Within rVV10, a free-standing 2D crystal of ZrSnS$_4$ in Cm, No. 8 (1 monolayer) is found to have a cleaving energy of 0.34 J/m^2. Ag substituting for Mg (site 3 of 3) in Mg5Zn3O8 in P2/m (1 in 10) was studied in HSE06, where its substitutional energy equals 6.97 eV. Within PBEsol, HfCo$_2$BSi in I4mm, No. 107 (remark: doubtful: it relaxed to a cell whose proportions differ from the given one's by over 8%) is found to have a near-Fermi-level density of states (DOS, window half-width ≈ 0.4 eV) of 0.506 states/eV per atom. Hg$_2$ZnS$_3$ in Cmc2$_1$, No. 36 was studied in PBEsol, where its ΔE$_f$ equals -0.40 eV/atom. Within LDA, TlSe-type TlInTe$_2$ (101) (film 10.8 angstroms in thickness) is found to have a CBM depth below vacuum of 4.36 eV. Mercury substituting for aluminum (Hg$_{Al}$) in Al$_2$BiSbO$_8$ in Cmmm, No. 65 (1 out of 4) was studied in HSE06 (remark: doubtful), where its net magnetic moment of the simulation cell (spin only) equals 0.000 Bohr magnetons and its largest on-site spin moment equals 0.000 Bohr magnetons. A neutral copper antisite on the nickel site (Cu$_{Ni}$) in NiCuAl$_3$ in P3m1, No. 156 (calculated in a cell of 30 atoms) was studied in PBEsol, where its near-Fermi-level density of states (DOS, window half-width ≈ 0.4 eV) equals 0.213 states/eV per atom. A neutral iridium vacancy (V$_{Ir}$) (next to 5 Al, 4 Cu, 2 Ir and 1 Mo) in MoIr$_4$Cu$_3$Al$_4$ in C2, No. 5 (36-atom supercell, elemental reference states) was studied in r2SCAN, where its energy of formation equals 2.48 eV. ZrMoCN in P3, No. 143 was studied in HSE06, where its near-Fermi-level density of states (DOS, window half-width ≈ 0.4 eV) equals 0.348 states/eV per atom. Within r2SCAN, Ca$_3$Mg$_3$In$_2$ (10$\bar{1}$0) in P$\bar{6}$2m, No. 189 (film 6.9 angstroms in thickness) is found to have a γ$_{surf}$ of 0.83 J/m^2. Within HSE06, BaPd$_2$SnSb in P4/nmm, No. 129 (remark: doubtful) is found to have a near-Fermi-level density of states (DOS, window half-width ≈ 0.2 eV) of 0.387 states/eV per atom. Within ωB97X, cadmium substituting for silver (Cd$_{Ag}$) in KAg$_3$ZrSe$_4$ in P$\bar{4}$3m, No. 215 (Cd doping level: 8.33%) (remark: doubtful: the cells may be in different spin or electronic states, so their differences needn't come from the stated change) is found to have a calculated widest band gap in the vicinity of the Fermi level of 2.830 eV and a calculated electronic gap between occupied and empty levels of 2.830 eV. Within PET-OMAD-S (machine-learned potential), InGa$_2$BP$_4$ in Pm, No. 6 is found to have a volume of 18.8 Å³/atom. Within PBEsol, the (010) surface of Ba2GeO2Te2 in P21/m (6.4 Å film) is found to have a mean NN distance of 2.217 Å, a film thickness (nucleus to nucleus) of 5.157 Å and a shortest interatomic contact of 1.767 Å. A neutral boron antisite on the beryllium site (B$_{Be}$) (site 1 of 2) in Be$_2$H$_4$BNO$_3$F$_2$ in R3, No. 146 (52-atom supercell, elemental reference states) was studied in HSE06+D3(BJ) (remark: doubtful: it includes the strain energy of another functional's geometry), where its energy of formation equals 5.60 eV. Within HSE06, a neutral yttrium vacancy (V$_{Y}$) (12-fold site) in Y$_4$O in Pm$\bar{3}$m, No. 221 (calculated in a cell of 35 atoms) is found to have a near-Fermi-level density of states (DOS, window half-width ≈ 0.4 eV) of 0.974 states/eV per atom.